Computed values

## A15 Mo$_{3}$Pt
r²SCAN+rVV10 results
average DOS within approximately ±0.4 eV of the Fermi level: 0.993 states/eV per atom

## AuCu4Pd (F-43m)
TM results
E$_{f}$: 0.0 eV per atom